- pyrite-type RhTe2, Te-site As (AsTe), 1 out of 16: PET-OMAD-S (machine-learned potential) substitutional energy -0.2 eV
- WSiC2 (P3m1), N substituting for C (next to 4 Si), 1 in 16: DFT (PBEsol) substitutional energy -1.7 eV
- HgZnSSe (Pmm2), Cl substituting for Se, 1 in 8: DFT (r2SCAN) (remark: doubtful) substitutional energy 0.2 eV
- HfZrTi2Se8 (Pmm2), Ti-site Nb (NbTi) (site 1 of 2), 1 out of 4: revPBE (remark: doubtful: it includes the strain energy of another functional's geometry) substitutional energy 1.4 eV
- ThTc2Si2 (I4/mmm), Th-site Y (YTh), (001) biaxial strain ε_∥ = +1.6% (ordered-cell indexing), 1 of 5 sublattice sites: PET-OMat-S (machine-learned potential) substitutional energy 0.3 eV
- MoS2, W substituting for Mo in a sheet, 1 in 12: MACE-MPA-0+D3(BJ) (machine-learned potential) substitutional energy 0.0 eV
- W2Mo2S3Se5 (P3m1), W-site In (InW) (next to 6 Se), 1 out of 6: PBE+D3(BJ) substitutional energy 4.2 eV
- CuPt-ordered GaAlAs2 (R3m), Zn substituting for Ga, 1 in 7: r2SCAN+D3(BJ) (remark: doubtful: it includes the strain energy of another functional's geometry) substitutional energy 1.0 eV
- cuprostibite (Cu2Sb), Sb-site Pb (PbSb), 1 out of 8: PET-OMat-S (machine-learned potential) substitutional energy 0.5 eV
- CuO (P4_2/mmc), Cu-site Li (LiCu), 1 out of 16: DFT (PBE) substitutional energy -2.1 eV
- Pb2SnS2Te (P3m1), S-site F (FS) (next to 6 Pb), 1 out of 8: DFT (PBE) (remark: doubtful) substitutional energy -1.6 eV
- CuAlTe2 (I-42d), Al-site Cd (CdAl), 1 out of 8: DFT (LDA) (remark: doubtful: it includes the strain energy of another functional's geometry) substitutional energy 0.7 eV
- rhombohedral CsGeBr3 (R3m), In substituting for Ge, 1 in 7: DFT (PBEsol) substitutional energy -0.1 eV
- SnGe (P3m1), P substituting for Ge (site 1 of 3), 1 in 12: LDA+SOC (remark: doubtful: it includes the strain energy of another functional's geometry) substitutional energy 0.3 eV
- BeHgZn2Te4 (Pmm2), Te-site Br (BrTe) (next to 2 Be and 2 Hg), 1 out of 16: PET-OMat-S (machine-learned potential) substitutional energy -0.1 eV
- In2GaAs3 (P3m1), As-site P (PAs) (site 2 of 6), 1 out of 18: DFT (PBEsol) substitutional energy -0.1 eV
- TaNbCo4 (F-43m), Co-site Zn (ZnCo), 1 out of 16: DFT (PBE) substitutional energy 0.3 eV
- RuGe (Pm-3m), Ru-site Au (AuRu), 1 out of 16: DFT (r2SCAN) (remark: doubtful) substitutional energy 2.4 eV
- massicot (PbO), Pb-site Ga (GaPb), 1 out of 16: MACE-MPA-0 (machine-learned potential) (remark: doubtful: it includes the strain energy of another functional's geometry) substitutional energy -0.2 eV
- Nb2CN (R-3m), Nb-site Bi (BiNb), 1 out of 14: MACE-MPA-0 (machine-learned potential) substitutional energy 5.4 eV
- WVS4 (P-6m2), Ga substituting for V, 1 in 4: PET-OMat-S (machine-learned potential) (remark: doubtful: it includes the strain energy of another functional's geometry) substitutional energy 3.3 eV
- cotunnite-type CaH2, Ca-site Cu (CuCa), 1 out of 8: DFT (r2SCAN) substitutional energy 3.4 eV
- TiRuO4 (Cmmm), In substituting for Ti, 1 in 4: DFT (LDA) (remark: doubtful: it includes the strain energy of another functional's geometry) substitutional energy 5.0 eV
- TaNbC2 (P1), Nb-site Mo (MoNb) (site 2 of 3), 1 out of 6: PET-MAD-S 1.6 (machine-learned potential) substitutional energy 1.5 eV
- Ni, substitutional Ag (AgNi), 1 out of 27: PET-OMat-S (machine-learned potential) substitutional energy 1.2 eV
- rock-salt SnTe (Fm-3m), Cu substituting for Sn, 1 in 16: DFT (PBEsol) (remark: doubtful) substitutional energy 0.9 eV
- GaAl3Sb4 (R3m), Ga-site In (InGa), 1 out of 4: PET-OMat-S (machine-learned potential) substitutional energy 0.2 eV
- Hf3Rh3Si2Ge (P3), Si-site As (AsSi) (next to 3 Hf and 6 Rh), 1 out of 6: DFT (PBEsol) substitutional energy 0.6 eV
- hexagonal CdS, Cd-site Ag (AgCd), 1 out of 18: SevenNet-l3i5 (machine-learned potential) substitutional energy 1.4 eV
- HfZrWMo3 (R3m), Ta substituting for Mo, 1 in 12: DFT (PBEsol) substitutional energy 0.1 eV
- Li3Zr2Ir3B (R3m), B-site S (SB), 1 out of 4: DFT (PBEsol) substitutional energy -0.2 eV
- Li3Al2 (R-3m), Al-site Sn (SnAl), +1% (0001) biaxial strain ({111} of the parent cubic lattice), 1 out of 14 replaced: DFT (PBEsol) substitutional energy -0.6 eV